DFT results

PtTa2O6 (P42/mnm)
functional: GGA-PBEsol
formation enthalpy: -2.14 eV/atom

W₂MoTiTe₈ (P3m1, no. 156)
functional: r2SCAN+rVV10
formation enthalpy: -0.28 eV/atom

BaAl₂NbO₆ (I4̄2m, no. 121)
functional: LAK
remark: doubtful: it includes the strain energy of another functional's geometry
formation enthalpy: -2.81 eV/atom

BaGa₂B₂O₇ (Cmcm, no. 63)
functional: r2SCAN-L
remark: doubtful: it includes the strain energy of another functional's geometry
formation enthalpy: -2.47 eV/atom

Ca₄NiCo₃ (Pmm2, no. 25)
functional: GGA-PBEsol
formation enthalpy: 0.14 eV/atom

ordered ScGa₀.₅Al₁.₅ (R3̄m, no. 166)
functional: r²SCAN
formation enthalpy: -0.57 eV/atom

Ag₂ZnSiSTe₃ (Cm, no. 8)
functional: r²SCAN
formation enthalpy: -0.27 eV/atom

ordered IrNiGe₀.₅Si₀.₅ (P4mm, no. 99)
functional: RPA@PBEsol
remark: doubtful: it includes the strain energy of another functional's geometry
formation enthalpy: -0.28 eV/atom

Nb2MoS6, sheet
functional: GGA-PBEsol
formation enthalpy: -1.05 eV/atom

AlBNAs (P3m1)
functional: r²SCAN
formation enthalpy: -0.43 eV/atom

ordered Cs₀.₅K₀.₅TlPb (P4mm, no. 99)
functional: PET-MAD-S 1.6 (machine-learned potential)
formation enthalpy: -0.25 eV/atom

TaNi2Mo8 (C2/m)
functional: LDA
remark: doubtful: it includes the strain energy of another functional's geometry
formation enthalpy: 0.12 eV/atom

Ru₄Cu (Immm, no. 71)
functional: PET-OMat-S (machine-learned potential)
formation enthalpy: 0.19 eV/atom

Pd₃Co₄Ru (Cm, no. 8)
functional: GGA-PBEsol
formation enthalpy: 0.14 eV/atom

V2Pt6B (Fm-3m)
functional: LDA
remark: doubtful: it includes the strain energy of another functional's geometry
formation enthalpy: -0.24 eV/atom

RhPdIn2 (Pm-3m)
functional: GGA-PBEsol
formation enthalpy: -0.46 eV/atom

ZrNiBi (Cmcm)
functional: vdW-DF-cx
remark: doubtful: it includes the strain energy of another functional's geometry
formation enthalpy: -0.40 eV/atom

Ti₅Nb (Amm2, no. 38)
functional: r²SCAN
formation enthalpy: 0.06 eV/atom

Au₃Sn (Fm3̄m, no. 225)
functional: PET-OMat-S (machine-learned potential)
formation enthalpy: -0.03 eV/atom

ordered Cu₂Si₀.₅Ge₀.₅S₃ (P1, no. 1)
functional: AM05
formation enthalpy: -0.41 eV/atom

C₁₂H₁₂Cl₄CuN₂ (P1̄, no. 2)
functional: N12
remark: doubtful: it includes the strain energy of another functional's geometry
formation enthalpy: -0.20 eV/atom

Ni₂CoSn (F4̄3m, no. 216)
functional: SCAN
remark: doubtful: it includes the strain energy of another functional's geometry
formation enthalpy: -0.04 eV/atom

Mo₃IrPtAl₃ (P3, no. 143), ordered P3 structure with 50% unlike-atom pairs
functional: r2SCAN+rVV10
formation enthalpy: -0.25 eV/atom

Sn3Si5C6Ge2 (P3m1)
functional: GGA-PBEsol
remark: doubtful: it includes the strain energy of another functional's geometry
formation enthalpy: 0.36 eV/atom